First-principles data

Q: What does scalar-relativistic LDA give for the isolated neutral Mo–Hg diatomic system (lowest-energy electronic solution found, vs. two non-interacting atoms) (remark: not checked against measurements)?
A: The interaction potential at an internuclear distance of 1.5 Å is 33.02 eV, the interaction potential at an internuclear distance of 1.6 Å is 22.28 eV, the interaction potential at an internuclear distance of 1.8 Å is 9.762 eV, the interaction potential at an internuclear distance of 2 Å is 3.899 eV, the interaction potential at an internuclear distance of 2.2 Å is 1.119 eV and the interaction potential at an internuclear distance of 2.4 Å is -0.075 eV.

Task: estimate the scalar-relativistic r2SCAN result for an isolated pair of neutral He and Rb atoms (lowest electronic state found, relative to the separate atoms) (remark: not checked against measurements).
Answer: interaction potential at an internuclear distance of 0.07 Å 8899.1 eV, interaction potential at an internuclear distance of 0.1 Å 5216.8 eV, interaction potential at an internuclear distance of 0.125 Å 3630.1 eV, interaction potential at an internuclear distance of 0.15 Å 2635.9 eV, interaction potential at an internuclear distance of 0.2 Å 1517.6 eV and interaction potential at an internuclear distance of 0.25 Å 961.2 eV

Q: What does scalar-relativistic r2SCAN give for the isolated neutral Al–Sn diatomic system (lowest-energy electronic solution found, vs. two non-interacting atoms) (remark: not checked against measurements)?
A: The interaction potential at an internuclear distance of 0.6 Å is 713.9 eV, the interaction potential at an internuclear distance of 0.7 Å is 443.8 eV, the interaction potential at an internuclear distance of 0.8 Å is 277.3 eV, the interaction potential at an internuclear distance of 0.9 Å is 171.3 eV, the interaction potential at an internuclear distance of 1 Å is 108.0 eV and the interaction potential at an internuclear distance of 1.1 Å is 69.77 eV.

Q: What does scalar-relativistic LDA give for the isolated neutral Ar–Co diatomic system (lowest-energy electronic solution found, vs. two non-interacting atoms) (remark: not checked against measurements)?
A: The interaction potential at an internuclear distance of 1.8 Å is 0.775 eV, the interaction potential at an internuclear distance of 2 Å is 0.375 eV, the interaction potential at an internuclear distance of 2.2 Å is -0.003 eV, the interaction potential at an internuclear distance of 2.4 Å is -0.115 eV, the interaction potential at an internuclear distance of 2.6 Å is -0.134 eV and the interaction potential at an internuclear distance of 2.8 Å is -0.124 eV.